{"compound": "tantalum niobium carbide TaNb2C3", "space_group": "C2/m", "system": "C2/m order with 39% unlike pairs", "method": "SevenNet-0 (machine-learned potential)", "ΔH_f [eV/atom]": -0.5}
{"compound": "hafnium zirconium sulfide HfZr3S8", "space_group": "P-42m", "method": "GGA-PBEsol", "remark": "doubtful", "directionally averaged hole effective mass (harmonic mean) [m₀]": 0.679}
{"compound": "barium strontium tin oxide BaSr2Sn3O9", "space_group": "P-3m1", "method": "GGA-PBE", "electron band mass [m₀]": 0.16}
{"compound": "ScIn2GaO6", "space_group": "R3", "system": "+2% biaxial strain in the (0001) plane", "method": "GGA-PBE", "volume per atom [Å³/atom]": 12}
{"compound": "carbon dioxide", "space_group": "P3_221", "method": "HSE03", "calculated smallest valence-to-conduction band gap at the same k-point [eV]": 8.329}
{"compound": "GaIn4AsSb4", "space_group": "R-3m", "method": "SCAN", "density of states within about 0.2 eV of the Fermi energy [states/eV per atom]": 0.573}
{"compound": "beta-trisilicon tetranitride", "space_group": "P6_3/m", "system": "-0.8% biaxial strain in the (10-10) plane", "method": "MACE-MPA-0 (machine-learned potential)", "strain energy [meV per atom]": 2.040, "mean in-plane stress σ_∥ (positive = tensile) [GPa]": -3.905}
{"compound": "yttrium scandium gallium nitride Y6ScGaN8", "space_group": "C2/m", "method": "GGA-PBEsol", "volume per atom [Å³/atom]": 13}
{"compound": "Zn3MgSe2Te2", "space_group": "Pm", "method": "r²SCAN", "volume per atom [Å³/atom]": 27}
{"compound": "MgY4ScIr2", "space_group": "R-3m", "method": "GGA-PBEsol", "density of states within about 0.2 eV of the Fermi energy [states/eV per atom]": 0.807}
{"compound": "ditantalum pentoxide", "space_group": "C2/m", "system": "started as C2/m", "lab value": "Ta2O5 (phase not stated): band gap = 4.2 eV (300 K)", "method": "HSE06@PBE", "calculated band gap [eV]": 3.9}
{"compound": "gallium aluminum arsenide Ga3AlAs4", "space_group": "P-4m2", "system": "+2% biaxial strain in the (001) plane", "method": "GGA-PBE", "frequency of the lowest Γ-point optical mode (negative values denote imaginary frequencies) [cm-1]": 66.81}